Ag2BeSiSe4 in I-4, No. 82 by HSE06 -> calculated energy gap 2.44 eV
rock salt CrC, nonmagnetic calculation by r2SCAN -> V/N 8.3 Å^3/atom
LuMn6Sn6 in P6/mmm, No. 191 by r2SCAN -> calculated energy gap 0.00 eV
Ta5B6 in Cmmm, No. 65, dilute-limit N incorporation by r2SCAN -> enthalpy of dissolution per N atom 1.21 eV, enthalpy of solution of N at saturation 3.48 eV, volume change per N solute atom 2.9 Å3
antiperovskite Fe3RhN by r2SCAN -> volumetric mass density 8.36 g/cm3, energy relative to competing phases 42 meV/atom, cohesive energy (E_coh) 4.98 eV/atom, density of states at the Fermi energy 0.61 per eV per atom
Hf2Al3C4 in P63/mmc, interstitial F by r2SCAN -> Eb of one added F atom 1.50 eV, effective volume of one added fluorine atom 7.6 Å3, M_tot(host cell + one F atom) − M_tot(host cell) 0.00 μ_B
Ca7Ti8SnO24 in Cm, no spin by HSE06 -> calculated energy gap 2.58 eV
Na4Bi2O5(100) slab in P-1, No. 2 by r2SCAN -> surface energy σ 0.39 J/m2
W3Al2Si4(20-1) slab in C2, No. 5 by r2SCAN -> WF 4.51 eV
MgRh6Si3Sb in P-6m2, No. 187 by r2SCAN -> formation energy from the elements -0.72 eV/atom
Zr8O3N in C2/m, No. 12 by r2SCAN (remark: 55% if the elements aren't told apart) -> fraction of the Wulff shape covered by the predominant {hkl} family 40.2 %
Li7O2Br2Cl in I4/mmm, No. 139 by r2SCAN -> calculated energy gap 5.50 eV
SrAg2SiSe4 in I222 by an optimally tuned hybrid (PBE-based) -> tuned percentage of short-range HF exchange 34.0 %, quadratic spread of the Wannier function used to tune the functional 2.37 Å²
CaRuO4 in Pbcn, No. 60 by r2SCAN -> volumetric mass density 4.32 g/cm3, energy relative to competing phases 3 meV/atom, cohesive energy (E_coh) 5.09 eV/atom
marcasite-type RuSb2 by r²SCAN+rVV10 -> net magnetic moment μ 0.00 Bohr magnetons per atom
CuCrAs2S6 in P21/c, No. 14 by r²SCAN+rVV10 -> V/N 20.8 Å^3/atom
GeAs4S8(110) slab in F-43m, No. 216 by r²SCAN+rVV10 -> surface energy σ 0.26 J/m2
Pd5Se2 in C2/c, No. 15 by r2SCAN -> formation energy from the elements -0.20 eV/atom
Li2FeScO4 in I-4m2 by r²SCAN+U, at 300 K with vibrations -> V(300 K) from r2SCAN+U including phonons 9.69 Å^3/atom
NaAg23S8F8(001) slab in P1, No. 1 by r2SCAN (remark: perhaps lowered by a distortion) -> surface energy σ 0.36 J/m2
CaDyZn17 in R3m, No. 160 by r2SCAN -> volumetric mass density 7.37 g/cm3, energy relative to competing phases 8 meV/atom, density of states at the Fermi energy 0.23 per eV per atom
Ti2VO5 in Cmcm, No. 63 by r²SCAN+U -> formation energy from the elements -3.02 eV/atom
Sc2Rh3Au3 in Pmmm, No. 47 by r2SCAN -> bulk modulus 173 GPa
Gd3CuO6(110) slab in P-1, No. 2 by r2SCAN -> surface energy σ 1.07 J/m2
HoCo2Ga3(010) slab in Cmcm, No. 63 by RPBE -> RPBE adsorption energy of N -0.12 eV
ZrNbW in Imma, No. 74 by r2SCAN -> shear modulus 58 GPa, Young's modulus 158 GPa
CaTaO2N(010) slab in Pna21, No. 33 by r2SCAN -> surface energy σ 1.38 J/m2
ordered ZnSn0.5Si0.5P2 in I-4, No. 82, Cu_Zn by r²SCAN, against HSE06's band edges -> acceptor charge transition level referenced to the VBM 0.52 eV, depth ΔE of the deepest defect level from the closer of Ec and Ev 0.52 eV
KAg7Al8O16 in P1, No. 1 by r²SCANh -> calculated Eg (with SOC) 2.34 eV, volumetric mass density 5.12 g/cm3, energy relative to competing phases 67 meV/atom
Sr9Sn3O2 in P-3m1, No. 164, Al_i by the study of a defect (r²SCAN, against HSE06's band edges) -> formation energy of the defect with the Fermi level at mid-gap, under growth conditions that favour it 2.80 eV, interstitial E_f at EF = Eg/2 (elemental chemical potential) 2.27 eV
ordered Hf0.5Zr0.5Tc(110) slab in Fm-3m, No. 225 by r2SCAN -> surface energy σ 2.43 J/m2
Si53Sb in F-43m, No. 216 by HSE06 -> net magnetic moment μ 0.00 Bohr magnetons per atom